{"formula": "amorphous Ga-Zn oxide (Ga:Zn = 1:1)", "case": "Zn atom (bonded to 4 O; 3.49 Å from the defect) at an O vacancy holding one H (charge +1; as H on metal; the missing O was bonded to 2 Ga and 1 Zn; nearest metals Ga at 1.6 Å, Ga at 2.0 Å, Zn at 2.5 Å, Zn at 3.1 Å and Zn at 3.3 Å)", "xc": "r2SCAN", "remark": "such values missed their lab check; a learned potential made the glass; the sign means little, as η is near 1", "⁶⁷Zn quadrupole coupling C_Q (eQV_zz/h) [MHz]": -18.5, "quadrupolar asymmetry parameter ηQ": 0.92}
{"formula": "Zr-site V in amorphous Ni50Zr50", "case": "mean over sites", "xc": "RPBE on r2SCAN geometries", "remark": "not checked against measurements; a learned potential made the glass; only 2 sites gave a value", "E_sub (vs. bulk V and bulk Zr) [eV]": 0.61}
{"formula": "dissociation of adsorbed SiClCH3 into SiCH3* and Cl* on Si-terminated Mo5Si3(110)", "xc": "r2SCAN+rVV10//rev-vdW-DF2", "remark": "not checked against measurements", "ΔEr (each adsorbed species calculated separately) [eV]": -0.44}
{"formula": "near-interface Si vacancy, SiO2 on the polar faces of 4H SiC, model no. 4", "case": "6.4 Å into the 4H-SiC from interface 2, the C face, (000-1), of 4H-SiC against SiO2, at a site bonded to 4 C", "xc": "HSE06", "remark": "one site in one model; the defect moves or rebonds away from this site; this method missed its lab check", "isotropic C-13 hyperfine coupling of the atom with the most spin at charge state +1 [MHz]": 125.7}
{"formula": "baddeleyite-type hafnium oxide", "case": "substitutional calcium impurity at the hafnium site paired with a substitutional fluorine impurity at the oxygen site, charge 0, spin 1/2, on the O site with 3 Hf at a mean 2.08 Å, about C1 symmetry, nucleus: Hf with 7 O at 2.02 to 2.34 Å, 2.04 Å from the atom with the most spin", "xc": "PBEsol on HSE06 geometries", "remark": "this charge is never the stable one; the isotropic part lacks core polarization", "Hf-177 isotropic HFCC [MHz]": -18.3, "¹⁷⁷Hf dipolar HFC A_dip (A∥ = A_iso + 2A_dip) [MHz]": -0.96}
{"formula": "rock salt Zn0.67Mg0.33O with S on 8.33% of the anion sites", "case": "stress-free, one quasi-random Zn32Mg16O44S4 cell", "xc": "HSE06 on r2SCAN+rVV10 geometries", "remark": "not checked against measurements", "valence-band maximum relative to that of the wurtzite phase, aligned at the anions [eV]": 0.66, "ΔCBM vs. wurtzite, anion alignment [eV]": 0.49}
{"formula": "zinc-blende gallium arsenide", "case": "gallium antisite on the arsenic site, in its lowest form at each charge", "xc": "HSE06", "(-1/-2) charge transition level above the VBM [eV]": 0.74, "pressure dependence of the (-1/-2) level above EV, d(ET − EV)/dP [meV/GPa]": 8, "pressure derivative of the (-1/-2) level depth below the conduction-band minimum [meV/GPa]": 109}
{"formula": "cobalt aluminide (CoAl)", "sg": "No. 221", "case": "in uniaxial strain normal to (111), lateral lattice held", "xc": "r2SCAN", "remark": "run without spin, though a magnetic state lies lower at the highest stress", "lowest phonon frequency at 21% tensile strain (small-supercell wavevectors, translational modes excluded, negative if imaginary) [THz]": 2.21}
{"formula": "amorphous Hf2Si2O5N2", "case": "reaction Si-O + HBr → Si-Br + H-O of one molecule with one Si-O bond, mean over 3 typical bonds", "xc": "PBE0-D3(BJ) on r2SCAN+rVV10 geometries", "remark": "the same calculation in r2SCAN+rVV10 missed its lab check on reaction energies; a learned potential made the glass; the search is unsure in glasses with a metal; many such bonds gave no path; at some sites the attacked bond doesn't fully break", "ΔE_rxn (vs. free molecule + empty glass, negative = favourable) [eV]": 0.78}
{"formula": "amorphous multicomponent oxide with In, Ga and Zn cations in a mole ratio of 1:4:1", "case": "O atom (bonded to 1 In, 2 Ga and 1 Zn; 3.84 Å from the defect) at an O vacancy (charge +2; the missing O was bonded to 1 Ga and 2 Zn; nearest metals Ga at 2.2 Å, Zn at 2.4 Å, Zn at 2.6 Å, Ga at 3.2 Å and Ga at 3.5 Å)", "xc": "HSE06 on r2SCAN geometries", "remark": "such values missed their lab check; a learned potential made the glass; includes a lasting rearrangement of the glass", "C_Q (e²qQ/h) of ¹⁷O [MHz]": 3.10}
{"formula": "substitutional Pd at a top-layer Si site of the Si-terminated NbSi2(10-12) surface", "xc": "RPBE on rescaled rev-vdW-DF2 geometries", "remark": "the same calculation in rev-vdW-DF2 missed its lab check on pure metals; metastable, as the impurity lies lower away from the site", "E_f(Pd_Si) with respect to solid Pd and Si [eV]": 0.80, "energy change on moving the impurity to this site from an equivalent site 4.1 Å below the surface [eV]": -0.60}
{"formula": "ditantalum nitride (Ta2N)", "sg": "No. 162", "case": "Y in solid solution, rich limits set by the pure elements or spontaneous vacancies, ignoring other compounds", "xc": "RPBE on r2SCAN geometries", "remark": "the same calculation in r2SCAN missed its lab check", "equilibrium activation energy for diffusion by the Ta vacancy mechanism, relative to its most stable site (Ta-rich limit) [eV]": 5.64, "Q (V_Ta mechanism, equilibrium, N-rich, from the most stable site) [eV]": 4.47}
{"formula": "rutile (titanium dioxide)", "case": "substitutional osmium impurity at the titanium site, charge 0, spin 1, about D2h symmetry, nucleus: Os with 6 O at 1.95 to 2.01 Å, part of the defect and with the most spin", "xc": "HSE06", "remark": "transition-metal guests' couplings missed their lab check; much of the isotropic part may be the PAW potential's error; the PAW potential made test molecules' isotropic parts too large; the orbital term is left out, and may be large; the isotropic part lacks core polarization; in a test radical the isotropic part was over 25% off the all-electron value", "principal ¹⁸⁹Os hyperfine coupling constant (smallest in magnitude) [MHz]": -269, "principal ¹⁸⁹Os hyperfine coupling constant (second largest in magnitude) [MHz]": -387, "principal ¹⁸⁹Os hyperfine coupling constant of largest magnitude [MHz]": -395}
{"formula": "gas-phase dissociation V(SiMe3)Cl3⁻ → V(SiMe3)Cl2 + Cl⁻", "xc": "ωB97M-V//ωB97X-D3(BJ)", "remark": "not checked against measurements", "energy of dissociation at 0 K [eV]": 3.19}
{"formula": "zinc-blende gallium phosphide", "sg": "No. 216", "case": "substitutional silicon impurity at the gallium site paired with a phosphorus-site vacancy, charge -1, spin 1/2, about C1 symmetry, nucleus: Ga with 3 P at 2.40 to 2.55 Å and 1 Ga at 2.69 Å, 3.45 Å from the atom with the most spin", "xc": "PBEsol on HSE06 geometries", "remark": "a lower, rearranged state exists", "Voronoi spin population of the atom [electrons]": 0.047}
{"formula": "isolated Ir adatom at the B-type step (triangular microfacet) on Ag(111)", "xc": "transition-state theory on RPBE with r2SCAN+rVV10's prefactor", "remark": "the same calculation in r2SCAN+rVV10 missed its lab check on barriers; the adatom is metastable, as it's lower once it enters or rearranges the surface; functionals disagree on its spin; the prefactor is assumed, and may be tenfold off; only a scale, as the barrier is under 3 kT", "single-path rate of adatom descent at the step via atomic exchange at 25 °C [s⁻¹]": 1.3e+11, "single-path rate of adatom descent at the step via atomic exchange at 100 °C [s⁻¹]": 2e+11, "single-path rate of adatom descent at the step via atomic exchange at 250 °C [s⁻¹]": 3.3e+11, "single-path rate of adatom descent at the step via atomic exchange at 400 °C [s⁻¹]": 4.4e+11}